Simulation summary

Formula & System & Theory & Remark & Adsorption energy E$_{ads}$ before reaction (negative = exothermic) [eV] \\
\hline
(111) surface of silicon with every outermost atom terminated by a single hydrogen atom & etch step (*Si)3Si• + BCl3(g) → (*Si)3SiCl + BCl2(g) (the dangling bond taking Cl from BCl3), 1.15 nm² cell & rev-vdW-DF2//r2SCAN+rVV10 & not checked against measurements; a state is metallic, and so sensitive to the k-mesh & -0.69 \\